Simulation summary

1. L10 FePd, AFM stacking of FM (100) layers: DFT (PBEsol) crystallographic density D<sub>x</sub> 10.16 g/cm3, average distance from each atom to its closest neighbor 2.637 Å
2. Ta<sub>2</sub>SnTiO<sub>8</sub> (I-42m, tetragonal): DFT (PBE) crystallographic density D<sub>x</sub> 7.624 g/cm3, average distance from each atom to its closest neighbor 1.949 Å, a-axis lattice constant 5.003 Å, c-axis length 11.42 Å, average nearest-neighbor distance at the 4-coordinate Ta site 1.957 Å
3. hcp Ni (P63/mmc): DFT (PBEsol) crystallographic density D<sub>x</sub> 9.364 g/cm3, average distance from each atom to its closest neighbor 2.445 Å, a-axis lattice constant 2.445 Å, c-axis length 4.021 Å, minimum nearest-neighbour distance for Ni 2.445 Å; vs observed: a = 2.49 Å (α, hcp); Ni (cubic, Fm-3m): density = 8.9 g/cm³ (293 K)
4. Cs<sub>2</sub>AgYF<sub>6</sub> (P4/mmm, tetragonal), 33% unlike-species pairs, P4/mmm ordering: DFT-LDA crystallographic density D<sub>x</sub> 5.121 g/cm3, average distance from each atom to its closest neighbor 2.310 Å
5. Zn<sub>6</sub>SSe<sub>5</sub> (C2/m, monoclinic): DFT (PBE) crystallographic density D<sub>x</sub> 5.984 g/cm3, average distance from each atom to its closest neighbor 2.613 Å, a-axis lattice constant 6.523 Å, b-axis lattice constant 11.33 Å, c-axis length 6.523 Å, β (conventional cell) 109.4 deg
6. Ruddlesden-Popper Ba<sub>2</sub>RuO<sub>4</sub>: DFT (PBEsol) crystallographic density D<sub>x</sub> 7.094 g/cm3, average distance from each atom to its closest neighbor 2.189 Å, a-axis lattice constant 3.932 Å, c-axis length 13.31 Å, average nearest-neighbor distance at the 7-coordinate Ba site 2.754 Å; vs observed: a = 3.99, c = 13.43 Å (K2NiF4 type, powder, synthesised at 65 kbar and 1200 C, x-ray diffraction)
7. Co<sub>2</sub>TiRuSi<sub>8</sub> (Pmm2, orthorhombic): DFT (PBE) crystallographic density D<sub>x</sub> 4.772 g/cm3, average distance from each atom to its closest neighbor 2.321 Å, a-axis lattice constant 3.771 Å, b-axis lattice constant 5.262 Å, c-axis length 8.618 Å, average nearest-neighbor distance at the 8-coordinate Ti site 2.606 Å
8. PdFe<sub>2</sub> (P-3m1, trigonal): DFT (PBE) crystallographic density D<sub>x</sub> 9.009 g/cm3, average distance from each atom to its closest neighbor 2.624 Å, a-axis lattice constant 2.680 Å, c-axis length 6.462 Å, average nearest-neighbor distance at the 12-coordinate Fe site 2.659 Å